O₈Se₂Ti₃Y₃ (P2₁/m) was studied in r²SCAN+U, where its electron effective mass m* equals 1.90 m_e.
Within r²SCAN+rVV10, barium ruthenium iridium germanide (Ba₂RuIrGe₂) (P4̄m2) is found to have a mean Ba Bader volume of 32.7 Å³, a mean Ru Bader volume of 18.8 Å³, a mean Ir Bader volume of 21.8 Å³ and a mean Ge Bader volume of 24.0 Å³.